Computed values

We ran r2SCAN on trigonal gadolinium oxide (P$\bar{3}$m1, #164) (in the La$_2$O$_3$ lattice) and found that its magnetization M is 2.80 μB per atom.
We ran PBE+U on tetragonal La$_2$Ni$_2$O$_7$Sr (I4/mmm, #139) and found that its magnetization M is 0.17 μB per atom.
We ran PBE on hexagonal BCRu (P$\bar{6}$m2, #187) and found that its magnetization M is 0.32 μB per atom.
We ran PBEsol on CuMn2BiSe4 (Cm) (-2% uniaxial strain along [010]) and found that its magnetization M is 0.00 μB per atom.
We ran PBEsol on tetragonal LaNa$_2$NdO$_4$ (I$\bar{4}$m2, #119) (+1% strain applied along the [110] axis) and found that its magnetization M is 0.38 μB per atom.
We ran LDA on tetragonal HfMn$_2$O$_9$Sr$_3$ (P4mm, #99) and found that its magnetization M is 0.00 μB per atom.
We ran HSE06 on Bi2CoAlO6 (Pmm2, orthorhombic) (remark: not the ground state) and found that its magnetization M is 0.40 μB per atom.
When CsCl-type iron monoaluminide ((001) biaxial strain, ε = -1.2%) is calculated with PBEsol, the magnetization M is 0.35 μB per atom.
When cubic CGaPr$_3$ (Pm$\bar{3}$m, #221) is calculated with r2SCAN, the magnetization M is 1.28 μB per atom.
When orthorhombic B$_2$FeNi$_3$ (Fmm2, #42) (+3% strain applied along the [010] axis) is calculated with PBEsol (remark: not the ground state), the magnetization M is 0.35 μB per atom.
We ran LDA on trigonal ReSSe$_3$Ti (P3m1, #156) (in the NbReSSe$_3$ lattice) and found that its magnetization M is 0.00 μB per atom.
We ran LAK on orthorhombic AlCoCuTi (Pmmm, #47) (in the TiCoPtAl lattice) and found that its magnetization M is 0.35 μB per atom.
When an atomically thin sheet of O$_4$TiV is calculated with PW91, the magnetization M is 0.17 μB per atom.
We ran PBE on Sc5Ni4Si6 (Immm) and found that its magnetization M is 0.00 μB per atom.
When L12-ordered NiPd$_3$ is calculated with LDA (remark: doubtful), the magnetization M is 0.32 μB per atom.
We ran LDA on trigonal Re$_2$S$_2$SeTe (P3m1, #156) and found that its magnetization M is 0.03 μB per atom.